Simulation summary

Y₃In₂AlN₆ (#99); r²SCAN (remark: doubtful); mh* (harmonic average over directions): 0.840 mₑ
ScInN₂ (#123); GGA-PBEsol; ρ: 6.540 g/cc; average nearest-neighbor distance ⟨dNN⟩: 2.276 Å; unit-cell parameter a: 3.219 Å; unit-cell parameter c: 4.603 Å; avg. NN distance at the In site (6 neighbors): 2.284 Å